First-principles data

formula, case, functional, remark, Bader atomic charge Q of the attacked tin centre [e], Bader charge of the leaving oxygen [e]
non-crystalline SnO2, "reaction Sn-O + H2 → Sn-H + H-O of one molecule with one Sn-O bond, one 2.05 Å Sn–O bond, chosen for its low transition state, attacked Sn coordinated to 5 O, leaving O coordinated to 3 Sn, angles 102° and 131° to the bond, before the molecule is introduced", r2SCAN+rVV10, a learned potential made the glass, 2.50, -1.26